Formula	Symmetry	Case	Functional	Result
La3MnAlS7	P63	(10-10) surface plane, terminated by half a layer of Mn over S	r²SCAN	outward shift δz of outer Mn atoms with respect to mid-slab -0.44 Å
(001) BiAlS$_3$ surface	#14	top layer Bi, then S and S	r2SCAN+rVV10	outward shift δz of outer Bi atoms with respect to mid-slab -0.13 Å
(01$\bar{1}$2) corundum-type Ti$_2$O$_3$ surface	-	top layer O, then Ti	r²SCAN	outward shift δz of outer O atoms with respect to mid-slab -0.03 Å
(112) tetragonal CsAuI$_3$ perovskite surface	-	top layer I, then I and Cs$_2$Au$_2$I$_2$	r2SCAN+rVV10	outward shift δz of outer I atoms with respect to mid-slab -0.13 Å
Zr5NiSb3	P63/mcm	(11-20) surface, ending in Zr over 2 Sb	r²SCAN	outward shift δz of outer Zr atoms with respect to mid-slab -0.46 Å
moganite (SiO$_2$)	-	(110) face, top layer Si, then O	r²SCAN	outward shift δz of outer Si atoms with respect to mid-slab -0.71 Å
(011) CsSmSiS$_4$ surface	#19	top layer a half-occupied layer of S, then a half-occupied layer of Sm, S, Si, a half-occupied layer of S and S	r2SCAN+rVV10	outward shift δz of outer S atoms with respect to mid-slab -0.10 Å
Ca3Au2Ga4	C2/m	(001) surface, ending in CaGa over Au	r²SCAN	outward shift δz of outer Ca atoms with respect to mid-slab 0.08 Å; outward shift δz of outer Ga atoms with respect to mid-slab -0.08 Å